{"formula": "PtPd2B2", "sg": "C2, #5", "xc": "HSE06", "formation enthalpy [eV/atom]": -0.30}
{"formula": "K4AgAu3C8", "sg": "Fmmm", "xc": "rMS-RPBEl", "remark": "doubtful: it includes the strain energy of another functional's geometry", "formation enthalpy [eV/atom]": 0.18}